TiSi2 (Cmcm, orthorhombic), vacancy-mediated migration of scandium, on the Ti site, paired with a V_Ti, axes a < c < b | RPBE on r2SCAN geometries (remark: not checked against measurements; an upper bound; activation energies built on it missed their lab check) | migration energy along [001]: 4.78 eV | upper limit of the migration energy within the (010) plane: 5.22 eV | upper bound on the 3D migration barrier: 6.14 eV | highest saddle-point energy for solute jumps, relative to the most stable solute–vacancy pair: 4.24 eV
α-cristobalite SiO2(101) with 4.9 single silanols per nm², band of the antisymmetric deformation of CH3 bonded to N (8 modes per cell) at the reacting site after the step O-SiMe3* + SiH(NMe2)3 → O-SiH(NMe2)2* + SiMe3(NMe2) (earlier: SiMe3(NMe2) binds at O-H and loses NMe2 as HNMe2), 1.6 nm² cell | DFT (PBEsol) (remark: not checked against measurements; the product may have lower forms; rough, from few k-points) | absolute IR intensity A per cell (E ∥ surface, both directions summed): 100 km/mol
Ti2N (P4_2/mnm, tetragonal), anti-rutile-type structure, in tension along [001], other stresses relaxed | r2SCAN meta-GGA | Ti-N bond length (most elongated bond of this type) under a tensile strain of 27.5%: 2.370 Å | Ti-N bond length (most elongated bond of this type) under a tensile strain of 30%: 2.398 Å | Ti-N bond length (most elongated bond of this type) under a tensile strain of 32.5%: 2.426 Å | Ti-N bond length (most elongated bond of this type) under a tensile strain of 35%: 2.456 Å
wurtzite AlN, (Sc_Al–Vac_N) defect complex, -2 charge state, S = 1/2, symmetry close to C1 | DD-PBE0 on HSE06 geometries | integrated spin density summed over all Al sites: 0.44 electrons | integrated spin density summed over all N sites: 0.20 electrons | integrated spin density summed over all Sc sites: 0.36 electrons
Zr_i in amorphous HfO2, midgap Fermi level | r2SCAN+rVV10 on r2SCAN geometries (remark: not checked against measurements; a learned potential made the glass) | energetically favored charge state: 4 e
amorphous La2Si2O7, reaction Si-O + CH3OH → Si-OCH3 + H-O of one molecule with one Si-O bond, at one 1.62 Å bond picked for a low transition state, with the attacked Si bonded to 4 O, and the leaving O to 1 Si and 2 La at angles of 85° and 125° to the bond | PBE0-D3(BJ) on r2SCAN+rVV10 geometries (remark: a learned potential made the glass) | calculated HOMO–LUMO gap at Γ of the initial molecule-free cell: 6.68 eV | calculated HOMO–LUMO gap of the reactant-complex cell at Γ: 6.82 eV | calculated transition-state band gap at Γ: 6.85 eV | calculated product-state energy gap of the cell at the Gamma point: 6.65 eV
bare Mo(110) surface, loss peak (mostly the umbrella of CH3 bonded to C; the higher in wavenumber of 2 such) in the infrared difference spectrum (after less before, reacting groups only, field normal to the surface, 20 cm-1 line width) of the step Et* → CH2=CH2* + H* (earlier: Et is adsorbed alone), 1.1 nm² per periodic cell | r2SCAN+rVV10 (remark: such values missed their lab check in r2SCAN+rVV10; the product may have lower forms) | harmonic vibrational frequency: 1573 cm-1
Ta(CH3)3Cl2(ads) → Ta(CH2)(CH3)2Cl2(ads) + H(ads) on TaSi2(10-12) (Si termination, Si precoverage 11.8 nm⁻²), slab cell with a surface area of 1.53 nm² | RPBE//rev-vdW-DF2 (remark: the surface itself rearranges; only an estimate, as no saddle converged) | energy of the activated complex relative to the reactant in the gas phase: 2.22 eV | transition-state energy relative to that on the clean surface, both referenced to the gas phase: 0.79 eV
C replacing O, plus added H, near the interface of an amorphous SiO2 layer on amorphous InGaZnO4, distance from interface 2 into the amorphous InGaZnO4: 6.7 Å | TASK (remark: one site in one model; a metastable level in HSE06; the glass itself may hold the carrier; the passivant doesn't stay bonded at the defect; includes a wider rearrangement of the stack; an unsure charge correction; the same calculation in HSE06 missed its lab check) | defect level (+5/+4) above EV of a-InGaZnO4: 1.80 eV
Al3Ru2 (I4/mmm, tetragonal), isolated 0.36 nm thick (101) slab, [1-1-1] transport at 300 K, 6-atomic-layer slab with two Al-terminated surfaces, each cleaved 0.58 Å above the underlying Al layer | r2SCAN meta-GGA (remark: not checked against measurements; partly reconstructed from the ideal cut) | ballistic conductance divided by width (Gb/W): 1.52 G₀/nm | Sharvin conductance per unit area: 0.327 ×10¹⁵ S/m² | ballistic conductance per unit area relative to bulk: 1.00 | conductivity relative to bulk at the same constant relaxation time: 0.669
Y/Nb-substituted BaZrO3 in the perovskite structure (1 Zr-site Y and 1 Zr-site Nb per 8 f.u.), most stable configuration found, cell and ions fully relaxed, P4/m symmetry | DD-PBE0 on r2SCAN+rVV10 geometries (remark: not checked against measurements) | calculated band gap: 4.4 eV
F/NH-terminated β-Si3N4(0001) (6.0 F/nm², 6.0 NH/nm²), etch step (*N)2SiF2 + H2O(g) → (*N)SiF2(OH) + *NH (H2O breaking the Si-N back bond; once the site has reacted with 1 HF; the site also has a dative bond to *NH2), A_cell = 1.50 nm² | rev-vdW-DF2//r2SCAN+rVV10 (remark: r2SCAN+rVV10 missed its lab check on barriers; a higher saddle may lie on the way; a lower path may exist; other bonds change too) | ΔE‡_rev: 1.79 eV
gas-phase silylation Co(Me-amd)2 + Si2H6 → Co(Me-amd)(SiH3) + SiH3N(C(CH3)(NCH3))(CH3), Me-amd: N,N'-dimethylacetamidinate | PBE0-D3(BJ)//ωB97X-D3(BJ) (remark: not checked against measurements; the saddle lies below the separated products) | ΔH‡(298 K) from separated reactants on the quartet surface: 15.9 kJ/mol
Cu in place of Si at the MoSi2(110) (tetragonal) / TaN(0001) (WC-type, Ta-terminated) coincidence interface, solute occupying the most compressed Si site, one per 0.71 nm², surface cells matched 4:9, rotated by 0.1°, TaN strained 2.8% and 2.5% | r2SCAN meta-GGA (remark: not checked against measurements; an idealized interface, with no sites tried inside the TaN) | segregation energy E_seg (zero: solute substituting in bulk MoSi2, negative: bound): -0.37 eV
TiN (Fm-3m), Be migration by the vacancy mechanism, on Ti's site, paired with a vacancy of Ti, rich limits set by the pure elements or spontaneous vacancies, ignoring other compounds | optB86b-vdW on r2SCAN geometries (remark: the same calculation in r2SCAN missed its lab check; diffusion in real samples may be far faster) | Q with thermal equilibrium vacancies (Ti-rich limit): 5.47 eV | Q with thermal equilibrium vacancies (N-rich limit): 2.96 eV
amorphous In-Ga-O with In:Ga = 1:5, In atom (bonded to 6 O; 4.00 Å from the defect) at an O vacancy holding one H (charge +1; as H on metal; the missing O was bonded to 1 In and 2 Ga; nearest metals Ga at 2.0 Å, In at 2.1 Å, Ga at 3.0 Å, Ga at 3.1 Å and Ga at 3.6 Å) | r2SCAN meta-GGA (remark: not checked against measurements; a learned potential made the glass; without the cell's charged background, about 0.2 eV higher per unit of positive charge; with the core hole its sign may differ) | initial-state In 1s core-level binding energy shift relative to the In average in the defect-free film: 0.18 eV | initial-state In 1s core-level binding energy shift relative to the same atom in the defect-free structure: -0.08 eV
monoclinic ZrO2 (P21/c), F on O's site next to N on O's site, charge -1, spin 1/2, on the O site with 4 Zr at a mean 2.21 Å and the O site with 3 Zr at a mean 2.09 Å, about C1 symmetry, nucleus: Zr with 7 O at 2.06 to 2.30 Å, 5.7 Å from the atom with the most spin | DD-PBE0 on HSE06 geometries | net spin within the atom's Voronoi cell: 0.010 electrons
amorphous In-Zn-O with In:Zn = 1:2, In atom (neighbours O at 2.09, 2.17, 2.17, 2.17 and 2.39 Å; H at 1.92 Å; nearest metal Zn at 2.86 Å; 1.92 Å from the defect) at interstitial H (charge -1; as H on metal; nearest metals In at 1.9 Å, In at 2.0 Å, Zn at 2.8 Å, In at 2.9 Å and Zn at 3.1 Å) | LAK ΔSCF on r2SCAN geometries (remark: not checked against measurements; a learned potential made the glass; usually not the lowest form at this charge; without the cell's charged background, about 0.2 eV higher per unit of positive charge) | In 3d core-level binding energy shift relative to the In average in the defect-free film: -0.28 eV
AlSb (space group F-43m) doped with Mg to 1.1×10²¹ cm⁻³ (6.25% substitution of Al), periodically arranged neutral dopants, cell fixed to the undoped r2SCAN+rVV10 one | r2SCAN meta-GGA (remark: not checked against measurements) | average linear lattice strain if the cell were allowed to relax: 0.247 % | linear lattice strain per unit dopant concentration: 2.31 Å³ | calculated ΔEg from dopant-induced strain only: 0.010 eV
Sn in place of one Si atom in the top plane of the Si-terminated hexagonal MoSi2(10-11) surface | RPBE on rescaled rev-vdW-DF2 geometries (remark: the same calculation in rev-vdW-DF2 missed its lab check on pure metals) | E_f(Sn_Si) with μ_Sn from solid α-Sn and μ_Si from solid Si: -0.36 eV | ΔE_seg (this site minus the equivalent site at 4.5 Å depth): -2.52 eV
C (Fd-3m), Zn on C's site, net spin 2 μB at charge 0 and 1 μB at charge -1 | DD-r2SCAN (remark: the spin is unsure) | total mass-weighted distortion ΔQ (0/-1): 0.57 amu^½ Å | maximum atomic displacement between charge states 0 and -1: 0.05 Å
NbN (P-6m2, hexagonal), Pd_Nb center, chemical-potential range limited by precipitation of the pure elements or by vacancies forming spontaneously, without other compounds as competing phases | RPBE on r2SCAN geometries (remark: not checked against measurements) | heat of solution of bulk palladium at the Nb-rich limit: 3.66 eV | heat of solution of bulk palladium at the N-rich limit: 1.75 eV
O3(ads) on O-precovered Ru(10-15) with an O areal density of 8.9 × 10^14 cm⁻², slab cell with a surface area of 1.35 nm² | rev-vdW-DF2 (remark: an adsorbed state may be short-lived; it may split as it lands; the search may have missed a lower arrangement of the layer) | net Bader charge of the adsorbate: -0.63 e | work function shift upon adsorption: 0.25 eV | highest adsorbate normal-mode frequency (harmonic approximation): 803 cm-1
amorphous indium gallium zinc oxide with an atomic ratio of In:Ga:Zn = 5:1:6, Zn atom (bonded to 4 O; 3.81 Å from the defect) at interstitial H (charge -1; as a hydroxyl; nearest metals In at 2.7 Å, Zn at 2.7 Å, Ga at 2.8 Å, Zn at 2.8 Å and Zn at 3.3 Å) | r2SCAN meta-GGA (remark: not checked against measurements; a learned potential made the glass; it may ionize in a larger cell; metals trap two of the electrons, and in HSE06 such forms are almost never as stable as charge +1; without the cell's charged background, about 0.2 eV higher per unit of positive charge; with the core hole its sign may differ) | initial-state Zn 1s core-level binding energy shift relative to the Zn average in the defect-free film: 0.06 eV | initial-state Zn 1s core-level binding energy shift relative to the same atom in the defect-free structure: 0.03 eV